Simulation summary

Within r2SCAN+rVV10, a LaPt2 (100) [Fd-3m]/SnO (001) [P4/nmm] junction is found to have a smallest cross-interface atomic separation of 2.69 Å and an interfacial dipole shift of -0.02 eV.
a Li2CN2 (213) [I4/mmm]/GaN (110) [F-43m] junction was studied in r2SCAN+rVV10, where its work of separation W_sep equals 0.85 J m⁻², its smallest cross-interface atomic separation equals 1.97 Å and its interfacial dipole shift equals -0.99 eV.